Simulation summary

HgSbP (Cm), [010] axis strained uniaxially by -1.6% by r2SCAN+D3(BJ) → longest Hg–neighbour distance in the first coordination sphere 3.770 Å, mean transverse strain ε_trans 0.757 %